Computed values

Compound & System & Method & Remark & Segregation energy from a substitutional site in bulk TiSi2 (negative if bound) [eV] \\
\hline
S substitution for Ti at the (011) TB of C54 TiSi$_2$ & substituting on the most compressed Ti site, one solute atom per 1.13 nm², with a the shortest axis and c the longest & DFT (r2SCAN) & not checked against measurements & -0.18 \\